Relaxed structures from a DFT study of N on O's site next to a vacancy of La in La2O3 (P-3m1); at a 4-fold site of O

They can include metastable forms, forms that only their symmetry keeps from distorting, and reference structures, such as a clean host or a free molecule. Many lattices were held, and may come from another functional. Learned potentials proposed many of the starting structures, and made any amorphous part.

A supercell with the defect (27 La, 1 N and 41 O atoms, charge +4), relaxed in r2SCAN:
69
Lattice="9.8381 -3.408 0 1.9676 -10.224 -6.127 -1.9676 10.224 -6.127" pbc="T T T"
La 5.951 -1.186 -10.688
La 0.029 2.263 -10.655
La 7.87 -4.546 -10.627
La 1.986 -1.138 -10.619
O 5.894 1.084 -10.202
O 3.954 -2.344 -10.148
O 7.92 -2.288 -10.056
O 2.018 1.144 -10.077
O 9.837 -5.654 -10.02
O 7.877 2.517 -8.512
O 3.963 2.38 -8.355
O 5.805 -8.017 -8.317
O 3.968 -4.575 -8.279
O 5.903 -1.159 -8.313
O 9.773 -7.963 -8.212
O 7.812 -4.552 -8.2
O 2.01 -1.124 -8.206
O 0.055 2.338 -8.231
La 7.813 -9.199 -7.667
La 1.94 -5.725 -7.662
La 5.877 -5.742 -7.663
La 5.922 1.162 -7.731
La 3.959 4.629 -7.749
La -0.081 4.658 -7.699
La 3.942 -2.283 -7.614
La 7.93 -2.234 -7.647
La 2.046 1.153 -7.578
La 9.861 -5.649 -7.528
La 7.749 4.508 -7.319
O 5.753 -10.342 -6.259
O 4.271 0.326 -6.256
O 9.839 -10.304 -6.192
O 3.958 6.788 -6.229
O -0.07 6.893 -6.21
O 3.884 -6.871 -6.131
O 1.941 -3.717 -6.15
O 9.567 -3.289 -6.105
O 7.854 0.064 -6.102
O 5.938 3.468 -6.111
O 8.061 -6.63 -5.884
O 5.687 -3.261 -5.896
O 2.035 3.191 -5.91
La 9.837 -8.055 -4.785
La 7.707 -4.387 -4.752
La 3.81 -4.552 -4.682
La 5.914 -1.001 -4.736
La -0.066 2.257 -4.719
La 4.041 2.291 -4.71
La 5.935 -7.881 -4.572
La 7.877 2.279 -4.495
La 1.98 5.568 -4.54
O 3.259 -1.652 -4.186
O 2.228 0.277 -4.051
O 5.807 -5.612 -4.024
O 7.804 -2.155 -3.967
O -0.017 4.531 -3.96
O 1.927 -5.718 -3.936
O 5.924 1.162 -3.879
O 3.969 4.522 -3.921
N 2.461 -0.873 -3.642
O 1.881 -1.254 -2.568
O 7.992 -4.597 -2.356
O 5.738 -1.227 -2.273
O 0.128 2.143 -2.318
O 3.893 -4.431 -2.234
La 7.889 -2.269 -1.598
La 4.027 -2.358 -1.156
La 1.94 1.218 -1.217
O 0.088 -0.059 -0.067

A supercell with the defect (27 La, 1 N and 41 O atoms, charge +4), relaxed in HSE06:
69
Lattice="9.8381 -3.408 0 1.9676 -10.224 -6.127 -1.9676 10.224 -6.127" pbc="T T T"
La 5.951 -1.191 -10.681
La 7.881 -4.553 -10.617
La 1.986 -1.133 -10.611
La 0.039 2.257 -10.64
O 5.877 1.074 -10.205
O 3.953 -2.352 -10.146
O 7.924 -2.291 -10.068
O 2.026 1.146 -10.06
O 9.843 -5.65 -10.005
O 7.871 2.505 -8.514
O 3.966 2.394 -8.353
O 5.819 -8.004 -8.308
O 3.968 -4.585 -8.287
O 5.901 -1.161 -8.319
O 9.766 -7.96 -8.219
O 7.809 -4.555 -8.205
O 2.017 -1.121 -8.184
O 0.058 2.337 -8.233
La 3.968 4.649 -7.775
La 7.812 -9.212 -7.69
La 1.927 -5.723 -7.671
La 5.873 -5.739 -7.686
La 7.937 -2.231 -7.661
La 5.917 1.157 -7.742
La -0.094 4.666 -7.719
La 3.948 -2.296 -7.631
La 2.057 1.164 -7.576
La 9.858 -5.653 -7.528
La 7.751 4.508 -7.331
O 5.722 -10.361 -6.27
O 4.288 0.368 -6.251
O 9.818 -10.298 -6.203
O 3.936 6.794 -6.245
O -0.081 6.904 -6.228
O 3.883 -6.89 -6.126
O 1.943 -3.765 -6.149
O 9.517 -3.27 -6.089
O 7.85 0.055 -6.105
O 5.961 3.494 -6.102
O 5.656 -3.246 -5.893
O 2.037 3.134 -5.874
O 8.144 -6.587 -5.84
La 9.83 -8.072 -4.788
La 7.707 -4.374 -4.753
La 3.803 -4.569 -4.687
La 5.919 -0.993 -4.741
La -0.085 2.266 -4.716
La 4.054 2.3 -4.713
La 5.93 -7.879 -4.553
La 7.876 2.289 -4.486
La 1.978 5.564 -4.53
O 3.247 -1.635 -4.208
O 2.235 0.276 -4.051
O 5.808 -5.615 -4.034
O 7.791 -2.145 -3.957
O -0.021 4.544 -3.964
O 1.925 -5.733 -3.934
O 5.934 1.164 -3.881
O 3.97 4.535 -3.926
N 2.46 -0.869 -3.656
O 1.891 -1.253 -2.594
O 7.987 -4.585 -2.358
O 5.73 -1.223 -2.277
O 0.115 2.146 -2.314
O 3.888 -4.441 -2.24
La 7.88 -2.258 -1.614
La 4.026 -2.365 -1.155
La 1.939 1.225 -1.22
O 0.133 -0.084 -0.064

A supercell with the defect (27 La, 1 N and 41 O atoms, charge +4), relaxed in PBEsol:
69
Lattice="9.8381 -3.408 0 1.9676 -10.224 -6.127 -1.9676 10.224 -6.127" pbc="T T T"
La 5.948 -1.187 -10.687
La 7.879 -4.555 -10.626
La 1.983 -1.131 -10.617
La 0.034 2.264 -10.65
O 5.875 1.08 -10.202
O 3.95 -2.352 -10.141
O 7.921 -2.291 -10.074
O 2.022 1.149 -10.062
O 9.842 -5.656 -10.005
O 7.869 2.494 -8.509
O 3.962 2.392 -8.36
O 5.818 -8.006 -8.306
O 3.97 -4.587 -8.297
O 5.898 -1.16 -8.326
O 9.765 -7.961 -8.224
O 7.814 -4.557 -8.221
O 2.013 -1.122 -8.195
O 0.055 2.343 -8.249
La 3.967 4.651 -7.771
La 7.81 -9.211 -7.684
La 1.931 -5.723 -7.671
La 5.876 -5.744 -7.689
La 7.937 -2.232 -7.667
La 5.913 1.16 -7.743
La -0.09 4.672 -7.722
La 3.947 -2.3 -7.643
La 2.05 1.169 -7.587
La 9.851 -5.658 -7.541
La 7.752 4.505 -7.328
O 5.727 -10.358 -6.268
O 4.29 0.37 -6.251
O 9.821 -10.277 -6.18
O 1.953 -3.771 -6.158
O 3.933 6.788 -6.246
O -0.082 6.897 -6.233
O 3.884 -6.879 -6.122
O 9.505 -3.249 -6.106
O 7.845 0.033 -6.08
O 5.962 3.483 -6.102
O 8.123 -6.589 -5.857
O 5.67 -3.253 -5.889
O 2.025 3.127 -5.867
La 9.828 -8.079 -4.795
La 7.693 -4.372 -4.757
La 3.807 -4.571 -4.694
La 5.92 -0.997 -4.743
La -0.094 2.272 -4.719
La 4.045 2.291 -4.714
La 5.927 -7.876 -4.562
La 7.87 2.283 -4.491
La 1.978 5.56 -4.537
O 3.279 -1.64 -4.172
O 5.808 -5.614 -4.026
O 2.252 0.3 -4.014
O -0.023 4.543 -3.961
O 1.925 -5.722 -3.935
O 7.788 -2.154 -3.948
O 5.927 1.158 -3.878
O 3.969 4.527 -3.927
N 2.482 -0.861 -3.615
O 1.902 -1.248 -2.538
O 7.979 -4.583 -2.35
O 5.745 -1.22 -2.264
O 0.105 2.15 -2.301
O 3.89 -4.444 -2.24
La 7.876 -2.264 -1.609
La 4.023 -2.363 -1.157
La 1.937 1.221 -1.22
O 0.136 -0.089 -0.059

A supercell with the defect (27 La, 1 N and 41 O atoms, charge +4), relaxed in RPBE:
69
Lattice="9.8381 -3.408 0 1.9676 -10.224 -6.127 -1.9676 10.224 -6.127" pbc="T T T"
La 5.96 -1.186 -10.683
La 7.881 -4.548 -10.623
La 1.995 -1.135 -10.608
La 0.045 2.258 -10.648
O 5.899 1.083 -10.202
O 3.962 -2.348 -10.143
O 7.932 -2.288 -10.055
O 2.03 1.142 -10.056
O 9.849 -5.647 -10.003
O 7.885 2.529 -8.518
O 5.808 -8.019 -8.324
O 3.97 -4.581 -8.269
O 5.909 -1.16 -8.304
O 3.973 2.391 -8.345
O 9.768 -7.961 -8.203
O 7.812 -4.554 -8.191
O 2.024 -1.122 -8.181
O 0.069 2.338 -8.217
La 7.815 -9.21 -7.67
La 1.933 -5.729 -7.656
La 5.879 -5.746 -7.662
La 5.935 1.167 -7.729
La 3.969 4.643 -7.75
La -0.078 4.662 -7.696
La 3.952 -2.291 -7.61
La 7.941 -2.234 -7.643
La 2.06 1.156 -7.562
La 9.87 -5.645 -7.513
La 7.763 4.519 -7.329
O 5.756 -10.341 -6.253
O 9.829 -10.326 -6.216
O 4.288 0.352 -6.244
O 3.969 6.793 -6.235
O -0.067 6.894 -6.21
O 3.892 -6.887 -6.124
O 1.93 -3.724 -6.143
O 9.565 -3.302 -6.096
O 7.859 0.077 -6.11
O 5.956 3.484 -6.104
O 8.093 -6.61 -5.853
O 5.678 -3.256 -5.891
O 2.038 3.198 -5.895
La 9.842 -8.04 -4.778
La 3.814 -4.552 -4.68
La 7.721 -4.385 -4.747
La 5.914 -1 -4.743
La -0.062 2.261 -4.716
La 4.048 2.298 -4.712
La 5.94 -7.879 -4.564
La 7.88 2.287 -4.49
La 1.982 5.563 -4.536
O 3.17 -1.682 -4.337
O 2.136 0.263 -4.152
O 5.81 -5.61 -4.024
O 7.806 -2.143 -3.967
O -0.017 4.535 -3.956
O 1.93 -5.725 -3.935
O 5.931 1.164 -3.88
O 3.975 4.529 -3.921
N 2.412 -0.889 -3.736
O 1.907 -1.259 -2.601
O 8.006 -4.592 -2.36
O 5.715 -1.233 -2.294
O 0.133 2.143 -2.318
O 3.896 -4.426 -2.235
La 7.888 -2.26 -1.597
La 1.946 1.209 -1.227
La 4.025 -2.356 -1.148
O 0.11 -0.061 -0.064
